Relaxed structures from a DFT study of Sc on Si's site at the C core of the 30° Shockley partial in SiC (F-43m)

They can include metastable forms and reference structures, such as a clean host or a free molecule. Learned potentials proposed many of the starting structures, and made any amorphous part.

The defect in the dipole's cell (C288ScSi287, charge -1), relaxed in r2SCAN:
576
Lattice="16.4965 -15.1155 0.7512 15.6266 15.1155 -0.6638 0 0 12.3218" pbc="T T T"
C 9.607 7.25 -0.284
Si 20.339 5.345 -0.166
C 20.32 7.222 -0.17
Si 11.405 7.861 -0.194
Si 22.092 7.857 -0.224
C 11.425 9.756 -0.172
C 16.852 2.196 -0.057
Si 18.614 2.83 -0.081
C 13.223 4.713 -0.148
C 18.57 4.712 -0.125
Si 15.001 5.336 -0.125
C 14.987 7.225 -0.135
Si 16.767 7.85 -0.128
C 16.772 9.736 -0.103
Si 13.221 10.373 -0.109
Si 18.55 10.363 -0.119
C 18.571 12.247 -0.068
Si 11.668 0.287 0.034
Si 16.935 0.31 0.032
C 13.269 12.264 -0.038
Si 15.069 12.898 -0.018
C 13.504 -2.841 0.174
Si 9.993 -2.25 0.238
Si 20.632 -2.185 0.178
C 22.518 -5.321 0.312
C 24.322 -2.754 0.331
Si 8.255 -4.819 0.374
Si 24.314 -4.674 0.382
C 8.278 -3.007 0.369
C 6.462 -5.399 0.46
Si 4.715 -2.228 0.562
C 4.704 -0.324 0.643
Si 26.15 -2.171 0.651
Si 3.03 0.326 0.736
C 31.682 -0.321 0.843
Si 29.929 0.316 0.896
C 3.227 2.217 0.908
C 26.304 -0.284 0.954
Si 5.054 2.825 0.962
C 5.094 4.724 1.048
Si 26.524 2.892 1.138
C 8.728 2.414 1.215
C 26.546 4.762 1.171
Si 6.898 5.346 1.167
Si 8.706 7.885 1.233
C 7.238 -0.601 1.252
C 24.752 2.347 1.257
Si 10.533 2.856 1.34
C 10.537 4.747 1.315
Si 22.994 5.386 1.289
C 22.983 7.25 1.299
Si 21.27 2.845 1.401
C 15.899 4.707 1.424
C 21.234 4.726 1.366
Si 12.316 5.349 1.373
Si 17.673 5.336 1.415
C 12.31 7.24 1.36
C 17.654 7.218 1.407
Si 19.428 7.844 1.381
Si 14.094 7.856 1.402
C 14.108 9.746 1.431
C 19.424 9.719 1.403
Si 15.894 10.37 1.448
C 23.088 -0.307 1.49
C 14.175 2.19 1.466
C 19.514 2.205 1.464
Si 15.944 2.821 1.47
C 15.935 12.26 1.51
Si 17.723 12.895 1.498
C 12.524 -0.334 1.631
C 17.847 -0.318 1.584
Si 14.273 0.303 1.585
Si 19.599 0.321 1.55
Si 24.728 0.529 1.592
C 14.401 -12.904 1.693
Si 16.185 -12.273 1.671
C 16.231 -10.383 1.731
Si 18.018 -9.754 1.74
Si 16.219 -4.72 1.741
C 16.175 -2.836 1.692
Si 12.604 -2.216 1.716
Si 17.941 -2.203 1.685
Sc 9 0.357 1.69
Si 12.692 -9.741 1.781
C 12.693 -7.863 1.801
C 18.032 -7.863 1.764
Si 14.466 -7.234 1.768
Si 19.82 -7.235 1.796
C 14.448 -5.351 1.758
C 19.811 -5.343 1.779
Si 10.889 -4.739 1.826
Si 21.597 -4.706 1.825
C 10.857 -2.866 1.8
C 21.556 -2.817 1.762
Si 23.334 -2.155 1.783
C 23.41 -7.862 1.909
Si 9.136 -7.252 1.902
C 9.126 -5.389 1.918
Si 7.353 -2.324 1.854
C 25.219 -5.319 1.959
Si 5.57 -4.777 2.018
Si 27.027 -4.722 2.109
C 5.576 -2.922 2.055
Si 5.778 0.259 2.103
C 27.067 -2.83 2.187
Si 28.885 -2.215 2.262
C 2.186 -0.325 2.277
Si 0.441 0.315 2.328
C 29.03 -0.322 2.415
Si 27.298 0.323 2.504
C 5.974 2.161 2.491
C 27.379 2.223 2.647
Si 7.792 2.809 2.723
Si 25.661 5.382 2.735
Si 23.89 2.946 2.826
C 7.795 4.718 2.764
C 23.876 4.796 2.817
Si 9.603 5.336 2.828
C 9.606 7.244 2.801
C 11.452 2.165 2.942
C 22.163 2.224 2.941
C 13.213 4.702 2.931
Si 20.34 5.346 2.914
C 14.985 7.221 2.946
C 20.322 7.225 2.91
Si 11.403 7.86 2.886
Si 22.094 7.861 2.857
C 11.421 9.757 2.911
Si 22.223 0.333 3.041
C 16.854 2.196 3.021
Si 13.244 2.806 2.977
Si 18.615 2.83 2.998
C 18.571 4.713 2.955
Si 14.996 5.33 2.956
Si 16.766 7.848 2.952
C 16.776 9.738 2.978
Si 13.217 10.373 2.973
Si 18.558 10.364 2.96
C 13.26 12.265 3.047
C 18.597 12.255 3.012
C 15.195 -0.324 3.131
C 20.487 -0.308 3.118
Si 16.944 0.31 3.109
Si 15.059 12.897 3.065
C 17.057 -12.904 3.2
Si 18.855 -12.274 3.209
C 18.855 -2.831 3.249
Si 15.27 -2.208 3.221
Si 11.591 0.263 3.176
Si 13.53 -12.268 3.253
C 13.568 -10.38 3.305
C 18.904 -10.381 3.281
Si 15.347 -9.751 3.281
Si 20.702 -9.759 3.332
C 15.356 -7.864 3.304
Si 17.136 -7.235 3.301
C 17.121 -5.347 3.289
Si 13.552 -4.728 3.301
Si 18.901 -4.718 3.303
C 13.514 -2.848 3.255
Si 20.628 -2.191 3.263
C 10.033 -7.873 3.415
C 20.72 -7.86 3.35
Si 11.804 -7.242 3.355
Si 22.514 -7.228 3.425
C 11.789 -5.371 3.351
C 22.52 -5.319 3.394
C 24.331 -2.744 3.408
Si 9.969 -2.263 3.374
C 9.911 -0.464 3.443
C 6.455 -5.387 3.542
Si 8.219 -4.746 3.465
Si 24.317 -4.671 3.463
C 8.184 -2.842 3.471
Si 4.77 -2.253 3.629
Si 26.18 -2.183 3.729
C 4.943 -0.356 3.715
Si 3.148 0.301 3.806
C 31.654 -0.323 3.931
C 26.42 -0.317 4.047
Si 29.907 0.316 3.988
Si 24.775 0.527 3.956
C 3.257 2.199 3.984
Si 5.072 2.81 4.037
C 5.099 4.714 4.125
Si 26.538 2.899 4.223
C 24.781 2.34 4.343
C 26.551 4.766 4.253
Si 6.897 5.34 4.262
Si 8.705 7.881 4.315
C 8.748 2.104 4.376
C 10.511 4.69 4.398
C 21.232 4.727 4.446
Si 22.992 5.388 4.376
C 12.299 7.221 4.439
C 22.982 7.25 4.381
C 14.176 2.19 4.542
C 19.511 2.205 4.544
Si 10.539 2.783 4.45
Si 15.946 2.822 4.547
Si 21.266 2.846 4.484
C 15.901 4.708 4.504
Si 12.303 5.324 4.454
Si 17.674 5.337 4.495
C 17.656 7.22 4.488
Si 14.089 7.847 4.482
Si 19.431 7.847 4.462
C 14.105 9.739 4.51
C 19.428 9.725 4.486
Si 15.893 10.367 4.527
C 23.197 -0.271 4.595
Si 19.588 0.321 4.64
C 15.935 12.258 4.585
Si 17.724 12.894 4.571
C 12.569 -0.34 4.699
C 17.84 -0.318 4.668
Si 14.297 0.302 4.657
C 14.394 -12.904 4.775
Si 16.18 -12.272 4.752
C 16.228 -10.382 4.812
Si 18.016 -9.751 4.821
C 18.031 -7.86 4.844
C 14.449 -5.352 4.842
Si 16.22 -4.721 4.823
C 16.174 -2.836 4.775
C 21.573 -2.804 4.842
Si 12.616 -2.227 4.793
Si 17.94 -2.202 4.767
Si 12.695 -9.739 4.864
C 12.694 -7.862 4.885
Si 14.466 -7.234 4.851
Si 19.82 -7.232 4.877
C 19.814 -5.338 4.859
Si 10.9 -4.765 4.908
Si 21.602 -4.698 4.906
C 10.88 -2.912 4.882
Si 23.363 -2.137 4.871
Si 8.969 0.222 4.871
C 23.409 -7.867 4.995
Si 9.137 -7.257 4.965
C 9.129 -5.398 4.967
C 25.217 -5.322 5.041
Si 5.576 -4.772 5.107
Si 7.346 -2.305 5.113
Si 27.023 -4.724 5.195
C 5.579 -2.906 5.16
C 27.061 -2.832 5.281
C 2.2 -0.325 5.321
Si 28.878 -2.21 5.351
Si 0.451 0.314 5.383
Si 5.731 0.285 5.364
C 29.006 -0.316 5.519
Si 27.251 0.335 5.605
C 5.953 2.176 5.592
C 7.35 -0.497 5.7
C 27.378 2.227 5.733
Si 7.797 2.747 5.839
C 7.803 4.671 5.831
Si 25.657 5.383 5.815
Si 23.896 2.905 5.895
C 23.88 4.775 5.893
Si 9.6 5.319 5.91
C 9.605 7.231 5.88
Si 22.093 7.858 5.937
C 11.495 2.179 6.034
C 22.16 2.226 6.016
C 13.219 4.708 6.012
C 18.571 4.713 6.036
Si 14.999 5.334 6.036
Si 20.339 5.346 5.995
C 14.985 7.222 6.026
C 20.321 7.224 5.991
Si 16.766 7.849 6.032
Si 11.402 7.852 5.967
C 11.422 9.748 5.99
Si 18.55 10.361 6.041
Si 22.258 0.345 6.103
C 16.852 2.196 6.103
Si 13.266 2.819 6.062
Si 18.615 2.831 6.079
C 16.771 9.735 6.058
Si 13.219 10.369 6.052
C 18.57 12.246 6.093
C 13.268 12.261 6.124
Si 15.069 12.896 6.144
C 15.19 -0.323 6.221
C 20.504 -0.301 6.181
Si 11.675 0.289 6.218
Si 16.942 0.31 6.195
C 17.061 -12.905 6.274
Si 13.528 -12.269 6.337
Si 18.86 -12.277 6.283
C 13.513 -2.846 6.343
C 18.859 -2.828 6.327
Si 15.271 -2.208 6.305
Si 20.632 -2.184 6.338
C 9.988 -0.374 6.342
C 13.569 -10.382 6.387
C 18.904 -10.384 6.355
Si 15.347 -9.752 6.363
Si 20.701 -9.765 6.408
C 15.357 -7.865 6.385
C 20.719 -7.864 6.43
Si 11.803 -7.244 6.441
Si 17.136 -7.234 6.382
C 11.787 -5.374 6.443
C 17.124 -5.347 6.369
Si 13.551 -4.729 6.385
Si 18.903 -4.716 6.382
Si 10.002 -2.265 6.416
C 10.026 -7.862 6.498
Si 22.511 -7.231 6.506
C 22.516 -5.323 6.476
Si 8.258 -4.82 6.537
Si 24.313 -4.676 6.545
C 8.279 -3.001 6.538
C 24.321 -2.756 6.492
C 6.465 -5.395 6.621
Si 4.711 -2.235 6.714
Si 26.149 -2.173 6.812
C 4.738 -0.338 6.817
Si 3.051 0.318 6.903
C 31.683 -0.323 7.004
C 26.303 -0.286 7.115
Si 29.929 0.315 7.057
C 3.236 2.211 7.07
Si 5.06 2.82 7.126
C 5.095 4.717 7.209
Si 26.524 2.891 7.299
C 26.546 4.76 7.333
Si 6.903 5.32 7.335
C 7.369 -0.506 7.433
C 24.752 2.346 7.418
Si 22.995 5.387 7.45
Si 8.705 7.875 7.394
C 8.78 2.144 7.46
Si 10.56 2.804 7.533
C 10.521 4.702 7.479
C 21.235 4.728 7.527
Si 12.309 5.331 7.536
C 12.302 7.225 7.521
C 22.984 7.253 7.461
Si 19.433 7.85 7.542
C 14.18 2.193 7.629
C 19.516 2.206 7.625
Si 15.949 2.824 7.631
Si 21.271 2.847 7.562
C 15.902 4.71 7.585
Si 17.675 5.339 7.576
C 17.657 7.223 7.568
Si 14.091 7.85 7.564
C 14.106 9.741 7.592
C 19.431 9.73 7.563
Si 15.893 10.368 7.609
C 17.854 -0.317 7.745
C 23.088 -0.307 7.651
Si 14.286 0.306 7.749
Si 19.603 0.322 7.712
C 15.935 12.259 7.671
Si 17.724 12.895 7.66
Si 16.185 -12.274 7.832
Si 17.945 -2.202 7.846
C 12.537 -0.331 7.793
Si 9.004 0.265 7.758
Si 24.728 0.528 7.753
C 14.401 -12.905 7.854
C 16.23 -10.384 7.891
Si 18.016 -9.754 7.9
Si 12.693 -9.744 7.944
C 18.03 -7.863 7.924
Si 14.467 -7.236 7.931
C 14.452 -5.354 7.921
C 19.81 -5.342 7.939
Si 16.223 -4.721 7.903
C 16.18 -2.837 7.854
C 21.555 -2.815 7.922
Si 12.615 -2.216 7.88
Si 23.333 -2.155 7.944
C 12.696 -7.869 7.965
Si 19.817 -7.234 7.956
Si 10.894 -4.743 7.991
Si 21.595 -4.703 7.985
C 10.864 -2.864 7.965
Si 7.365 -2.305 8.016
C 23.411 -7.879 8.069
Si 9.138 -7.251 8.064
C 9.129 -5.385 8.081
C 25.218 -5.326 8.12
Si 5.579 -4.763 8.177
C 5.591 -2.893 8.207
Si 27.025 -4.726 8.269
C 27.066 -2.833 8.347
Si 5.798 0.274 8.275
Si 28.884 -2.217 8.423
C 2.19 -0.325 8.436
Si 0.443 0.314 8.487
C 29.029 -0.323 8.575
Si 27.297 0.323 8.664
C 5.984 2.159 8.656
C 27.378 2.222 8.808
Si 7.816 2.749 8.926
C 7.806 4.675 8.909
Si 25.662 5.382 8.895
Si 23.89 2.947 8.987
C 23.877 4.798 8.978
Si 9.602 5.322 8.991
C 9.605 7.234 8.961
Si 11.402 7.855 9.048
Si 22.096 7.869 9.018
C 11.48 2.183 9.118
C 22.163 2.225 9.102
Si 13.261 2.816 9.147
C 13.217 4.707 9.094
C 18.574 4.716 9.116
Si 14.999 5.334 9.117
Si 20.342 5.35 9.075
C 14.987 7.224 9.107
C 20.324 7.23 9.071
Si 16.769 7.852 9.113
C 16.778 9.74 9.138
C 11.42 9.753 9.071
Si 13.216 10.371 9.134
Si 18.561 10.368 9.122
Si 22.224 0.334 9.202
C 16.857 2.198 9.183
Si 18.618 2.832 9.159
C 13.26 12.263 9.207
C 18.603 12.26 9.172
Si 15.059 12.897 9.225
C 15.206 -0.322 9.289
C 20.488 -0.307 9.28
Si 11.584 0.297 9.302
Si 16.951 0.312 9.27
C 17.058 -12.905 9.36
Si 13.53 -12.269 9.414
Si 18.855 -12.274 9.369
C 18.902 -10.381 9.439
Si 15.347 -9.752 9.442
C 13.52 -2.847 9.416
C 18.856 -2.83 9.411
Si 15.276 -2.207 9.382
Si 20.629 -2.19 9.424
C 9.785 -0.338 9.385
C 13.569 -10.382 9.467
Si 20.699 -9.758 9.489
C 15.357 -7.865 9.466
C 20.718 -7.858 9.507
Si 11.807 -7.244 9.516
Si 17.136 -7.235 9.462
C 11.794 -5.373 9.51
C 17.123 -5.347 9.451
C 22.518 -5.317 9.55
Si 13.556 -4.728 9.462
Si 18.902 -4.717 9.464
Si 9.95 -2.218 9.496
C 10.035 -7.873 9.576
Si 22.512 -7.225 9.578
Si 8.223 -4.734 9.625
Si 24.316 -4.671 9.621
C 8.183 -2.82 9.628
C 24.33 -2.744 9.568
C 6.457 -5.374 9.702
Si 4.773 -2.239 9.794
Si 26.179 -2.184 9.89
C 4.946 -0.344 9.875
Si 3.147 0.305 9.967
C 31.651 -0.323 10.088
Si 29.906 0.316 10.147
Si 24.775 0.527 10.117
C 3.256 2.202 10.143
C 26.42 -0.317 10.208
Si 5.07 2.819 10.199
C 5.098 4.722 10.277
Si 26.538 2.9 10.384
C 26.552 4.767 10.414
Si 6.896 5.353 10.399
C 24.781 2.341 10.504
Si 22.992 5.39 10.536
C 22.983 7.253 10.54
Si 8.704 7.886 10.47
C 8.74 2.142 10.557
Si 10.542 2.796 10.621
Si 21.266 2.847 10.645
C 10.513 4.7 10.562
C 21.233 4.728 10.607
Si 12.306 5.33 10.618
C 12.301 7.225 10.601
C 17.658 7.223 10.649
Si 14.091 7.85 10.644
Si 19.433 7.85 10.623
C 19.43 9.729 10.648
C 14.184 2.196 10.706
C 19.511 2.206 10.706
Si 15.951 2.825 10.71
C 15.904 4.711 10.664
Si 17.677 5.339 10.656
C 14.106 9.741 10.67
Si 15.894 10.369 10.688
C 15.936 12.259 10.745
Si 17.725 12.897 10.732
C 12.559 -0.328 10.823
C 17.84 -0.318 10.83
C 23.197 -0.27 10.757
Si 14.293 0.307 10.802
Si 19.589 0.322 10.802
C 14.394 -12.904 10.935
Si 16.179 -12.271 10.912
C 16.175 -2.836 10.937
Si 12.61 -2.215 10.942
Si 17.94 -2.202 10.929
C 16.229 -10.381 10.972
Si 18.016 -9.75 10.98
Si 12.695 -9.738 11.025
C 12.695 -7.862 11.046
C 18.032 -7.859 11.005
Si 14.467 -7.233 11.012
Si 19.82 -7.231 11.037
C 14.45 -5.351 11.003
C 19.815 -5.337 11.02
Si 16.22 -4.72 10.984
C 10.866 -2.883 11.005
C 21.574 -2.803 11.002
Si 23.363 -2.137 11.031
Si 8.939 0.263 11.009
C 23.407 -7.857 11.137
Si 9.137 -7.253 11.124
C 9.129 -5.392 11.123
Si 10.895 -4.748 11.05
Si 21.603 -4.697 11.065
C 25.218 -5.319 11.199
Si 5.577 -4.764 11.271
C 5.581 -2.896 11.323
Si 7.344 -2.289 11.283
Si 27.024 -4.723 11.355
C 27.061 -2.831 11.441
Si 28.878 -2.209 11.511
C 2.19 -0.322 11.475
Si 0.445 0.315 11.54
Si 5.721 0.303 11.529
C 29.006 -0.316 11.679
C 5.95 2.199 11.749
Si 27.251 0.336 11.765
C 7.335 -0.484 11.871
C 27.378 2.228 11.894
Si 7.79 2.838 11.993
C 7.783 4.743 11.958
Si 25.657 5.385 11.975
Si 23.896 2.906 12.056
C 23.88 4.776 12.053
Si 9.595 5.345 12.066
C 11.494 2.189 12.191
C 22.16 2.226 12.177
Si 13.264 2.823 12.223
C 10.032 -0.42 12.332
C 20.504 -0.302 12.343
Si 22.257 0.345 12.264
C 17.059 -12.904 12.434
Si 18.857 -12.272 12.443
C 15.178 -0.322 12.375
Si 13.528 -12.269 12.498
C 13.569 -10.381 12.548
C 18.905 -10.38 12.514
Si 15.348 -9.751 12.524
C 15.357 -7.864 12.546
Si 17.137 -7.234 12.543
C 17.124 -5.347 12.531
Si 13.547 -4.723 12.542
Si 18.903 -4.716 12.544
C 18.859 -2.829 12.489
Si 15.264 -2.206 12.462
Si 20.703 -9.761 12.567
C 20.72 -7.861 12.588
Si 11.8 -7.236 12.597
C 11.78 -5.361 12.592
C 10.025 -7.859 12.656
Si 22.513 -7.227 12.66
